{"compound": "a-In-Ga-O (cation ratio In:Ga = 1:2)", "system": "O atom (bonded to 1 In and 2 Ga at 1.82 to 2.12 Å), defect-free, quenched sample 1", "method": "r2SCAN with semicore states", "remark": "such values missed their lab check; a learned potential made the glass", "quadrupole coupling C_Q of ¹⁷O [MHz]": 5.12}
{"compound": "amorphous multicomponent oxide with In, Ga and Zn cations in a mole ratio of 1:1:4", "system": "O atom (bonded to 2 In and 2 Zn; 2.78 Å from the defect) at an O vacancy holding one H (charge +1; as H on metal; the missing O was bonded to 1 In and 3 Zn; nearest metals Zn at 1.9 Å, Zn at 1.9 Å, Zn at 1.9 Å, In at 2.4 Å and Zn at 3.4 Å)", "method": "r²SCAN", "remark": "such values missed their lab check; a learned potential made the glass; the sign means little, as η is near 1", "quadrupole coupling C_Q of ¹⁷O [MHz]": -2.14, "field-gradient asymmetry η": 0.90}
{"compound": "a-In-Ga-O (cation ratio In:Ga = 3:1)", "system": "O atom (bonded to 3 In and 1 Ga at 1.92 to 2.33 Å), defect-free, quenched sample 1", "method": "r²SCAN", "remark": "such values missed their lab check; a learned potential made the glass", "quadrupole coupling C_Q of ¹⁷O [MHz]": 0.97, "field-gradient asymmetry η": 0.65}
{"compound": "amorphous In-Zn oxide (In:Zn = 5:1)", "system": "O atom (bonded to 4 In; to 5 In without the defect; 3.53 Å from the defect) at an O vacancy holding one H (charge +1; as H on metal; the missing O was bonded to 3 In and 1 Zn; nearest metals In at 2.0 Å, Zn at 2.5 Å, In at 2.6 Å, In at 2.8 Å and In at 3.0 Å)", "method": "LAK on r2SCAN geometries", "remark": "such values missed their lab check; a learned potential made the glass", "quadrupole coupling C_Q of ¹⁷O [MHz]": -1.76}
{"compound": "non-crystalline InGaZnO₄ formed by cooling at 270 kelvin per picosecond", "system": "O atom (bonded to 2 In and 2 Ga at 1.92 to 2.38 Å), defect-free, quenched sample 5", "method": "r2SCAN with semicore states", "remark": "such values missed their lab check; a learned potential made the glass", "quadrupole coupling C_Q of ¹⁷O [MHz]": -2.37}
{"compound": "a-Ga-Zn-O (cation ratio Ga:Zn = 5:1)", "system": "O atom (bonded to 3 Ga and 1 Zn; 3.27 Å from the defect) at interstitial H (charge -1; as H on metal; nearest metals Ga at 1.6 Å, Ga at 2.4 Å, Ga at 2.9 Å, Ga at 3.0 Å and Zn at 3.1 Å)", "method": "LAK on r2SCAN geometries", "remark": "such values missed their lab check; a learned potential made the glass; usually not the lowest form at this charge", "quadrupole coupling C_Q of ¹⁷O [MHz]": 1.46}
{"compound": "amorphous multicomponent oxide with In, Ga and Zn cations in a mole ratio of 4:1:1", "system": "O atom (bonded to 3 In and 1 Ga; 2.49 Å from the defect) at interstitial H (charge -1; as H on metal; nearest metals Zn at 1.6 Å, In at 1.8 Å, In at 3.0 Å, Ga at 3.2 Å and In at 3.2 Å)", "method": "HSE06 on r2SCAN geometries", "remark": "such values missed their lab check; a learned potential made the glass; usually not the lowest form at this charge", "quadrupole coupling C_Q of ¹⁷O [MHz]": 2.49}
{"compound": "a-Ga-Zn-O (cation ratio Ga:Zn = 2:1)", "system": "O atom (bonded to 2 Ga and 1 Zn; 2.43 Å from the defect) at an O vacancy (charge +2; the missing O was bonded to 3 Ga; nearest metals Ga at 2.0 Å, Ga at 2.2 Å, Ga at 2.4 Å, Zn at 3.1 Å and Ga at 3.1 Å)", "method": "r²SCAN", "remark": "such values missed their lab check; a learned potential made the glass; the sign means little, as η is near 1", "quadrupole coupling C_Q of ¹⁷O [MHz]": -5.74, "field-gradient asymmetry η": 0.91}
{"compound": "amorphous In-Ga-Zn oxide (In:Ga:Zn = 3:1:2)", "system": "O atom (bonded to 1 In, 1 Ga and 1 Zn; 3.19 Å from the defect) at an O vacancy holding one H (charge +1; as H on metal; the missing O was bonded to 3 In and 1 Ga; nearest metals In at 2.0 Å, In at 2.2 Å, In at 2.3 Å, Ga at 2.8 Å and Zn at 3.2 Å)", "method": "r²SCAN", "remark": "such values missed their lab check; a learned potential made the glass", "quadrupole coupling C_Q of ¹⁷O [MHz]": 4.96, "field-gradient asymmetry η": 0.23}
{"compound": "amorphous multicomponent oxide with In, Ga and Zn cations in a mole ratio of 1:4:1", "system": "O atom (bonded to 2 In and 2 Ga; 3.47 Å from the defect) at interstitial H (charge -1; as a hydroxyl; nearest metals Ga at 2.4 Å, Ga at 2.5 Å, In at 2.6 Å, Ga at 2.7 Å and In at 2.9 Å)", "method": "LAK on r2SCAN geometries", "remark": "such values missed their lab check; a learned potential made the glass; metals trap two of the electrons, and in HSE06 such forms are almost never as stable as charge +1; includes a lasting rearrangement of the glass", "quadrupole coupling C_Q of ¹⁷O [MHz]": 2.73}
{"compound": "amorphous In-Ga oxide (In:Ga = 1:5)", "system": "O atom (bonded to 3 Ga at 1.83 to 2.14 Å), defect-free, quenched sample 2", "method": "r2SCAN with semicore states", "remark": "such values missed their lab check; a learned potential made the glass", "quadrupole coupling C_Q of ¹⁷O [MHz]": 4.86}
{"compound": "amorphous Ga₂O₃", "system": "O atom (neighbours Ga at 1.84 Å (which has 4 O), Ga at 1.90 Å (5 O), Ga at 1.91 Å (5 O); 3.94 Å from the defect) at an O vacancy holding two H (charge 0; as two H on metals; the missing O was bonded to 3 Ga; nearest metals Ga at 1.7 Å, Ga at 1.9 Å, Ga at 2.1 Å, Ga at 2.9 Å and Ga at 3.2 Å)", "method": "LAK on r2SCAN geometries", "remark": "such values missed their lab check; a learned potential made the glass", "quadrupole coupling C_Q of ¹⁷O [MHz]": 5.52, "field-gradient asymmetry η": 0.79}